DFT results

MnFePt3Ni3 in No. 99 | DFT (PBE) | volume per atom: 13.3 Å³/atom
ScAlN2 in No. 166, (0001)-plane biaxial strain: -1% | DFT-LDA | volume per atom: 9.4 Å³/atom